First-principles data

Task: estimate the DD-PBE0 on HSE06 geometries result for the Sc_Zr–H_i center in monoclinic ZrO2 (space group P2_1/c) (charge +1, spin 1/2, about C1 symmetry, nucleus: Zr with 7 O at 2.02 to 2.29 Å, 2.18 Å from the atom with the most spin) (remark: a lower, rearranged state exists; the isotropic part is numerically unsure by about 3 MHz; the isotropic part lacks core polarization).
Answer: isotropic component of the ⁹¹Zr hyperfine tensor 10.5 MHz